Calculated properties

r²SCAN gives Ni4Pd5 [I4/mmm] a unscreened plasma energy of free electrons of 5.74 eV, a least unscreened plasma energy over polarisations of 5.60 eV, a plasmonic quality −ε1/ε2 at 633 nm of 0.81, a sunlight absorbed by an opaque piece of 27 %, a daylight through a 10 nm film of 23 % and a width of hyperbolic range of 0.00 eV. r²SCAN predicts that K₂EuTa₅O₁₅ [Pbam, no. 55] has a magnetic moment of 0.3 μB/atom. r2SCAN+rVV10 predicts that Y₄Bi₂Sb [I-42d, no. 122] has a plasma frequency of 1.08 eV, a rms Fermi velocity of 1.76 ×10⁵ m/s, a resistivity times mean free path of 82.8 ×10⁻¹⁶ Ω m², a lowest plasma frequency of 1.04 eV, a highest plasma frequency of 1.10 eV and a resistivity times mean free path along best axis of 81.9 ×10⁻¹⁶ Ω m². r2SCAN+U gives MnInGaO₄ [Imma, no. 74] a bulk over shear modulus of 2.48, a longitudinal sound speed of 6.66 km/s, a transverse sound speed of 3.41 km/s, a mean sound speed of 3.82 km/s, a Debye temperature of 499 K and a minimum lattice thermal conductivity of 1.4 W/(m K). r²SCAN gives CoNi₂ZnN [P4/mmm, no. 123] a formation energy of -0.1 eV/atom. r²SCAN gives Sc5ZnSn3 [P63/mcm] an absorption of a small sphere in water (400 to 700 nm) of 18 μm²/μm³ and an absorption of a small sphere in water (700 to 1350 nm) of 5.7 μm²/μm³. r2SCAN+rVV10 predicts that TbSb [Fm-3m] has a bulk modulus of 67 GPa. r²SCAN gives Y₂Pd₃CuSi₄ [P-4m2, no. 115] a states at the Fermi level of 0.32 per eV per atom. r²SCAN predicts that Zr₅Pb₃Te [P6₃/mcm, no. 193] has a mean interband ε2 from 800 to 2500 nm of 38. r²SCAN predicts that CoNi₅ [P-6m2, no. 187] has a volume of 11 Å³/atom. r²SCAN gives Tm₄(Te₄O₁₀)(SO₄)₄ [P-1, no. 2] a bulk over shear modulus of 1.09, a longitudinal sound speed of 3.51 km/s, a transverse sound speed of 2.26 km/s, a mean sound speed of 2.48 km/s, a Debye temperature of 301 K and a minimum lattice thermal conductivity of 0.75 W/(m K). r2SCAN+rVV10 predicts that C₆H₄INS₂ [P2₁2₁2₁, no. 19] has an electrons per atom (filled shells, S 3p) of 3.3, a band centre from the valence band top (filled shells, S 3p) of -5.03 eV, an electrons per atom (filled shells, I 5p) of 5.5 and a band centre from the valence band top (filled shells, I 5p) of -0.56 eV. r²SCAN gives SrCaY₂ [P4mm, no. 99] a unscreened plasma energy of free electrons of 1.57 eV, a least unscreened plasma energy over polarisations of 0.89 eV, a lowest plasmon of 9.69 eV, a plasmonic quality −ε1/ε2 at 633 nm of 0.69, a sunlight absorbed by an opaque piece of 40 % and a daylight through a 10 nm film of 41 %. r²SCAN gives Sr2TiPt4Ge3 [P-4m2] a bulk modulus of 114 GPa. GW (G0W0@r2SCAN) gives Mg₂MnSe₃ [Imm2, no. 44] a theoretical least direct gap of 3.93 eV, a theoretical band gap with spin-orbit coupling of 3.86 eV, a quasiparticle weight at valence top of 0.76 and a quasiparticle weight at conduction bottom of 0.81. r2SCAN+rVV10 gives Y₆SnTe₃S₂ [C2/m, no. 12] a field gradient Vzz (S) of 0.35 ×10²¹ V/m², a field gradient's asymmetry (S) of 0.45, a quadrupole coupling size (S) of 0.595 MHz and a highest NQR line (S) of 0.308 MHz. r²SCAN predicts that YPt2ZnGa [I-4m2] has a resistivity times mean free path along worst axis of 16.3 ×10⁻¹⁶ Ω m². r²SCAN gives FePd₆Pt₂ [P4₂/mnm, no. 136] a nearest neighbours (Fe–Pt) of 2.70 Å, a nearest neighbours (Pd–Pt) of 2.70 Å and a nearest neighbours (Fe–Pd) of 2.73 Å. r²SCAN predicts that Mn₃Pd₁₂Ge [P4/mmm, no. 123] (remark: metallic, and in good metals electrons carry most of the heat) has a bulk over shear modulus of 3.28, a longitudinal sound speed of 4.68 km/s, a transverse sound speed of 2.18 km/s, a mean sound speed of 2.45 km/s, a Debye temperature of 297 K and a minimum lattice thermal conductivity of 0.83 W/(m K). r²SCAN predicts that VRh₈Ga₂ [C2/m, no. 12] has a unscreened plasma energy of free electrons of 2.94 eV, a least unscreened plasma energy over polarisations of 2.63 eV, a lowest plasmon of 23.84 eV, a plasmonic quality −ε1/ε2 at 633 nm of 0.42, a sunlight absorbed by an opaque piece of 28 % and a daylight through a 10 nm film of 10 %. r2SCAN+rVV10 predicts that Cs3Mg2CdCl9 [P-3m1] has an energy above hull of 9 meV/atom, a cohesive energy of 3.45 eV/atom and a density of 3.67 g/cm³. r²SCAN gives CePt₂Si₂ [P4/nmm, no. 129] a formation energy of -1.2 eV/atom. r²SCAN predicts that Na₂RhTeO₆ [R3, no. 146] has a largest spin moment within a sphere of 0.50 μB. r2SCAN+U gives Mg₂ZnNpO₆ [R3, no. 146] a mean Bader charge (Mg) of 1.76 e, a mean Bader charge (Zn) of 1.40 e, a mean Bader charge (Np) of 2.78 e and a mean Bader charge (O) of -1.28 e.